{"formula": "TiCuAl", "sg": "P3m1, trigonal", "xc": "GGA-PBEsol", "atomic volume [Å³ per atom]": 14.4}
{"formula": "ordered Hg0.2Zn0.8Te", "sg": "I-4, tetragonal", "xc": "Stillinger-Weber (force field)", "bulk modulus [GPa]": 51}
{"formula": "HCrO2", "sg": "Pnma, orthorhombic", "xc": "LDA", "calculated smallest direct gap [eV]": 1.274}
{"formula": "Ta2TiIrO8", "sg": "Imm2, orthorhombic", "xc": "PET-OMat-S (machine-learned potential)", "atomic volume [Å³ per atom]": 11.6}
{"formula": "Ag2GaBSi2", "sg": "P-6m2, hexagonal", "xc": "PET-OMAD-S (machine-learned potential)", "remark": "without LO-TO splitting", "highest phonon wavenumber at q = 0 (without LO–TO splitting) [cm-1]": 518}
{"formula": "zinc-blende InAs", "sg": "F-43m", "case": "+2.25% shear strain between [001] and [110]", "xc": "PBE+D3(BJ)", "strain energy [meV/atom]": 1.468, "tangential stress [GPa]": 0.750}
{"formula": "CaSnCl4", "sg": "P4/nmm, tetragonal", "xc": "HSE06@PBE", "calculated Eg [eV]": 3.78}
{"formula": "CoIrSi2", "sg": "P4/mmm, tetragonal", "xc": "GGA-PBE", "density of electronic states g(E) within roughly 0.2 eV on either side of the Fermi level [states/eV per atom]": 0.703, "mean Fermi speed [10⁵ m/s]": 3.504}
{"formula": "cubic CaZrO3", "sg": "Pm-3m", "case": "at 3 GPa", "xc": "GGA-PBEsol", "calculated smallest direct gap [eV]": 3.578}
{"formula": "Co2Ni2Cu", "sg": "R3m, rhombohedral", "case": "(0001) in-plane biaxial strain of +1.5%", "xc": "GGA-PBE", "magnetization M [Bohr magnetons per atom]": 0.87}
{"formula": "Pb2HfRuO6", "sg": "C2/m, monoclinic", "xc": "GGA-PBE", "atomic volume [Å³ per atom]": 13.4}
{"formula": "ordered Hg0.5Zn0.5Te", "sg": "R3m, rhombohedral", "xc": "AM05", "minimum optical phonon frequency ω_min at the Γ point (imaginary modes negative) [cm-1]": 33.65}
{"formula": "GeSe", "case": "free-standing 2D crystal, keeping the GeS lattice", "xc": "r²SCAN", "conduction band minimum below the vacuum level [eV]": 3.54}
{"formula": "Ta2TiMoC2", "sg": "P3m1, trigonal", "xc": "r²SCAN", "ΔEf [eV atom⁻¹]": -0.61}
{"formula": "ScNbAs2Cl2", "sg": "P-6m2, hexagonal", "xc": "optB88-vdW", "ΔEf [eV atom⁻¹]": -0.75}
{"formula": "Al2O3", "sg": "R-3, rhombohedral", "case": "+2% uniaxial deformation along [0001]", "xc": "HSE", "calculated smallest direct gap [eV]": 7.625, "experiment": "unstrained Al2O3 (α, R-3c): band gap 8.8 eV (direct)"}